We ran r2SCAN on NiRh3B2(100) (space group C2/m) (10.9 Å slab) and found that its D(E) averaged from about 0.2 eV below to about 0.2 eV above EF is 0.837 states/eV per atom.
When SnAu5Y6(010) (space group Cmmm) (15.2 Å slab) is calculated with r²SCAN+D3(BJ), the D(E) averaged from about 0.2 eV below to about 0.2 eV above EF is 0.522 states/eV per atom.
When Pt4Pd4Zn (space group I4/mmm) is calculated with vdW-DF2, the D(E) averaged from about 0.2 eV below to about 0.2 eV above EF is 1.164 states/eV per atom.
We ran rMS-RPBEl on MgCa5 (space group P4/mmm) and found that its D(E) averaged from about 0.2 eV below to about 0.2 eV above EF is 1.016 states/eV per atom.
When the (001) surface of Ca4Rh2Zn3 (space group C2/m) (13.1 Å film) is calculated with PBEsol (remark: doubtful), the D(E) averaged from about 0.2 eV below to about 0.2 eV above EF is 0.625 states/eV per atom.
We ran HSE06 on a thin (001)-oriented layer of Al2MnGe (thickness ≈ 8 Å, indices referred to the ordered cell, In substituted for the outermost Al) and found that its D(E) averaged from about 0.2 eV below to about 0.2 eV above EF is 0.298 states/eV per atom, its near-EF spin polarization is -20.97 % and its largest atomic spin magnetic moment is 3.555 Bohr magnetons.
When the (100) surface of Ir3Co (space group Imm2) (4.0 Å film) is calculated with r2SCAN, the D(E) averaged from about 0.2 eV below to about 0.2 eV above EF is 1.248 states/eV per atom, the near-EF spin polarization is -20.77 % and the largest atomic spin magnetic moment is 2.224 Bohr magnetons.
We ran LDA on the (100) surface of BaCuAlSi2 (space group I-4m2) (6.5 Å film) (remark: doubtful: the average over energy may be far from the value at the Fermi level itself, and can even change the other way) and found that its D(E) averaged from about 0.2 eV below to about 0.2 eV above EF is 0.398 states/eV per atom.